First-principles data

A15 V3Si in Pm-3n, -3% uniaxial strain along [110] by PET-MAD-S 1.6 (machine-learned potential) => softest optical mode frequency at q = 0 (negative if unstable) 173.1 cm-1
MgGe2Zn4O7 in R3m by MACE-MPA-0 (machine-learned potential) => softest optical mode frequency at q = 0 (negative if unstable) -36.42 cm-1
ruthenium tungsten oxide RuWO4 in I41md, No. 109 by MACE-MPA-0 (machine-learned potential) => softest optical mode frequency at q = 0 (negative if unstable) 109.0 cm-1
VRh in Cmmm, +0.8% uniaxial strain along [001] by DFT-PBEsol => softest optical mode frequency at q = 0 (negative if unstable) 139.9 cm-1
BaSrBiAsO6 in R3, No. 146 by DFT-r2SCAN => softest optical mode frequency at q = 0 (negative if unstable) 45.18 cm-1
ZrSi2CGe2 in Imm2, No. 44 by DFT-r2SCAN => softest optical mode frequency at q = 0 (negative if unstable) 55.42 cm-1
V-Re compound VRe2 in I4/mmm, No. 139 by PET-OMat-S (machine-learned potential) => softest optical mode frequency at q = 0 (negative if unstable) 132.6 cm-1
lead tin telluride PbSnTe2 in R3m, No. 160, uniaxial [1-100] strain of -2.4% by HISS => softest optical mode frequency at q = 0 (negative if unstable) 39.60 cm-1
AgLi4NBr2 in R-3m, No. 166 by DFT-HSE06 => softest optical mode frequency at q = 0 (negative if unstable) 49.79 cm-1
L12 CoPt3, -1.5% (001) biaxial strain by DFT-PBEsol => softest optical mode frequency at q = 0 (negative if unstable) 115.6 cm-1
La-Ir compound LaIr in R-3m, No. 166 by DFT-r2SCAN => softest optical mode frequency at q = 0 (negative if unstable) 55.70 cm-1
AgGa4AlSe8 in P-42m by DFT-PBEsol => softest optical mode frequency at q = 0 (negative if unstable) 40.45 cm-1
Zr-Ag-Ga compound ZrAgGa2 in P4/mmm, No. 123, -1.5% (001) biaxial strain by DFT-PBEsol => softest optical mode frequency at q = 0 (negative if unstable) 93.58 cm-1
Zr-Re-Rh compound Zr2ReRh in P4/mmm, No. 123, same cell size and shape as Zr2FeRh by DFT-HSE06 => softest optical mode frequency at q = 0 (negative if unstable) 123.9 cm-1
TiSe2Cl2 in P-1, No. 2 by PET-OMAD-S+D3(BJ) (machine-learned potential) => softest optical mode frequency at q = 0 (negative if unstable) 67.71 cm-1
Au-Ag compound Au3Ag2 in C2/m, No. 12, at 4 GPa by DFT-PBEsol => softest optical mode frequency at q = 0 (negative if unstable) 69.20 cm-1
iridium aluminum sulfide IrAlS in Pmn21, No. 31 by DFT-r2SCAN => softest optical mode frequency at q = 0 (negative if unstable) 94.94 cm-1, isotropic average of the lattice thermal conductivity tensor at room temperature 21.06 W/m·K, average lattice thermal conductivity of the isotopically pure crystal at room temperature 21.33 W/m·K
AuGeSb in P213 by DFT-PBEsol => softest optical mode frequency at q = 0 (negative if unstable) 53.52 cm-1
Bi2Sb2S3 in R-3m, No. 166 by rVV10 => softest optical mode frequency at q = 0 (negative if unstable) 29.08 cm-1
In3BN2P2 in P-4m2, No. 115, +1.5% biaxial strain in (001), no Poisson relaxation by DFT-PBEsol => softest optical mode frequency at q = 0 (negative if unstable) 69.18 cm-1
Ti-Ru-Zn compound Ti2RuZn in P4/mmm, No. 123, uniaxial [001] strain of -2% by DFT-PBEsol => softest optical mode frequency at q = 0 (negative if unstable) 160.1 cm-1
SiS2 in Ibam, at 6 GPa by HSE06+D3(BJ) => softest optical mode frequency at q = 0 (negative if unstable) 147.8 cm-1
Al7P3Bi2Sb2 in R3m by DFT-PBEsol => softest optical mode frequency at q = 0 (negative if unstable) 24.83 cm-1
titanium vanadium tantalum carbide TiVTa2C4 in P2/m, No. 10 by DFT-PBEsol => softest optical mode frequency at q = 0 (negative if unstable) 113.4 cm-1, λ 0.673, electron mean free path at room temperature 3.966 nm